DFT results

Within r2SCAN+rVV10, amorphous C81H19 at 2.482 g/cm³ (remark: a learned potential made the glass) is found to have a harmonic specific heat at 500 K of 1.37 J g⁻¹ K⁻¹ and a harmonic specific heat at 600 K of 1.58 J g⁻¹ K⁻¹.

Within r2SCAN+rVV10, a-(SiO2)0.35(ZrO2)0.15(TeO2)0.5 (remark: a learned potential made the glass) is found to have a harmonic specific heat at 100 K of 0.197 J g⁻¹ K⁻¹, a harmonic specific heat at 150 K of 0.284 J g⁻¹ K⁻¹, a harmonic specific heat at 200 K of 0.352 J g⁻¹ K⁻¹, a harmonic specific heat at 250 K of 0.405 J g⁻¹ K⁻¹, a harmonic specific heat at 300 K of 0.446 J g⁻¹ K⁻¹ and a harmonic specific heat at 400 K of 0.503 J g⁻¹ K⁻¹.

a-Si59C41 (at.%, density 2.474 g/cm³) was studied in r2SCAN+rVV10 (remark: a learned potential made the glass), where its harmonic specific heat at 100 K equals 0.202 J g⁻¹ K⁻¹, its harmonic specific heat at 150 K equals 0.379 J g⁻¹ K⁻¹, its harmonic specific heat at 200 K equals 0.534 J g⁻¹ K⁻¹, its harmonic specific heat at 250 K equals 0.660 J g⁻¹ K⁻¹, its harmonic specific heat at 300 K equals 0.758 J g⁻¹ K⁻¹ and its harmonic specific heat at 400 K equals 0.892 J g⁻¹ K⁻¹.

a-Hf0.76La0.16Si0.08O0.881N0.692 was studied in r2SCAN+rVV10 (remark: a learned potential made the glass), where its harmonic specific heat at 500 K equals 0.311 J g⁻¹ K⁻¹ and its harmonic specific heat at 600 K equals 0.321 J g⁻¹ K⁻¹.

Within r2SCAN+rVV10, a-(Na2O)0.254(SiO2)0.507(Al2O3)0.239 (remark: a learned potential made the glass) is found to have a harmonic specific heat at 500 K of 1.02 J g⁻¹ K⁻¹ and a harmonic specific heat at 600 K of 1.08 J g⁻¹ K⁻¹.

Within r2SCAN+rVV10, a-(Ta2O5)0.279(Ga2O3)0.191(TiO2)0.324(SiO2)0.206 (remark: a learned potential made the glass) is found to have a harmonic specific heat at 500 K of 0.489 J g⁻¹ K⁻¹ and a harmonic specific heat at 600 K of 0.510 J g⁻¹ K⁻¹.

Within DFT (r2SCAN), Co40Fe40Hf20 amorphous alloy (at.%) (remark: a learned potential made the glass; some cells are partly ordered) is found to have a harmonic specific heat at 500 K of 0.298 J g⁻¹ K⁻¹ and a harmonic specific heat at 600 K of 0.300 J g⁻¹ K⁻¹.

Within r2SCAN+rVV10, a-Ge33Te35Se32 (at.%) (remark: a learned potential made the glass) is found to have a harmonic specific heat at 500 K of 0.261 J g⁻¹ K⁻¹ and a harmonic specific heat at 600 K of 0.263 J g⁻¹ K⁻¹.

a-(HfO2)0.615(Al2O3)0.183(SiO2)0.201 was studied in r2SCAN+rVV10 (remark: a learned potential made the glass), where its harmonic specific heat at 500 K equals 0.448 J g⁻¹ K⁻¹ and its harmonic specific heat at 600 K equals 0.468 J g⁻¹ K⁻¹.

a-Si73H27 (density 2.090 g/cm³) was studied in r2SCAN+rVV10 (remark: a learned potential made the glass), where its harmonic specific heat at 100 K equals 0.314 J g⁻¹ K⁻¹, its harmonic specific heat at 150 K equals 0.490 J g⁻¹ K⁻¹, its harmonic specific heat at 200 K equals 0.634 J g⁻¹ K⁻¹, its harmonic specific heat at 250 K equals 0.742 J g⁻¹ K⁻¹, its harmonic specific heat at 300 K equals 0.821 J g⁻¹ K⁻¹ and its harmonic specific heat at 400 K equals 0.922 J g⁻¹ K⁻¹.

a-(HfO2)0.647(Al2O3)0.116(ZrO2)0.197(Nb2O5)0.04 was studied in r2SCAN+rVV10 (remark: a learned potential made the glass), where its harmonic specific heat at 100 K equals 0.133 J g⁻¹ K⁻¹, its harmonic specific heat at 150 K equals 0.205 J g⁻¹ K⁻¹, its harmonic specific heat at 200 K equals 0.263 J g⁻¹ K⁻¹, its harmonic specific heat at 250 K equals 0.307 J g⁻¹ K⁻¹, its harmonic specific heat at 300 K equals 0.340 J g⁻¹ K⁻¹ and its harmonic specific heat at 400 K equals 0.382 J g⁻¹ K⁻¹.

amorphous Ge23Si6Se71 was studied in r2SCAN+rVV10 (remark: a learned potential made the glass), where its harmonic specific heat at 500 K equals 0.326 J g⁻¹ K⁻¹ and its harmonic specific heat at 600 K equals 0.329 J g⁻¹ K⁻¹.